Calculated properties

ThGe2O6 in R32 by DFT (r2SCAN) => calculated density 7.66 g/cm³, decomposition energy ΔEd (compound minus competing phases) 259 meV/atom, atomisation energy per atom 5.77 eV/atom
NbC in P6_3/mmc by DFT (r2SCAN) => calculated density 7.76 g/cm³, atomisation energy per atom 7.55 eV/atom, electronic DOS g(EF) 0.377 per eV per atom; vs measured: NbC (Fm-3m): cohesive energy = 384 kcal/mol, or 8.33 eV per atom; NbC (cubic, Fm-3m): density = 7.82 g/cm³ (theoretical (fully dense))
MoScB4 in Immm by DFT (r2SCAN) => calculated density 5.59 g/cm³, decomposition energy ΔEd (compound minus competing phases) 35 meV/atom, atomisation energy per atom 6.48 eV/atom, electronic DOS g(EF) 0.31 per eV per atom
TlGe3TeI5 in P3m1 by DFT (r2SCAN) => calculated density 5.36 g/cm³, decomposition energy ΔEd (compound minus competing phases) 77 meV/atom, atomisation energy per atom 2.49 eV/atom
corundum-type Ti2O3 in R-3c by DFT (PBEsol) => calculated density 4.69 g/cm³, electronic DOS g(EF) 0.42 per eV per atom; vs measured: density = 4.6 g/cm³ (hexagonal, theoretical density)
BiF3 in P63/mmc by DFT (r2SCAN) => calculated density 8.57 g/cm³, atomisation energy per atom 3.80 eV/atom; vs measured: BiF3 (cubic, Fm-3m): density = 8.3 g/cm³ (298 K); BiF3 (phase not stated): cohesive energy = 3.47 eV per atom (heats of formation)
Zr3TeSe3 in P6_3/m by DFT (r2SCAN) => calculated density 5.56 g/cm³, atomisation energy per atom 5.21 eV/atom, electronic DOS g(EF) 0.345 per eV per atom
KYCO3F2 in Pm by BEEF-vdW => calculated density 2.86 g/cm³